{"compound": "melt-quenched amorphous InGaZnO4 (quench rate 270 K/ps)", "system": "O atom (bonded to 1 In, 1 Ga and 1 Zn; to 1 In, 1 Ga and 2 Zn without the defect; 3.70 Å from the defect) at interstitial H (charge -1; as H on metal; nearest metals Zn at 1.6 Å, Zn at 2.0 Å, In at 2.7 Å, Ga at 2.8 Å and Zn at 3.1 Å)", "method": "LAK on r²SCAN geometries", "remark": "such values missed their lab check; a learned potential made the glass; usually not the lowest form at this charge; includes a lasting rearrangement of the glass", "nuclear quadrupole coupling constant C_Q of ¹⁷O [MHz]": 3.69}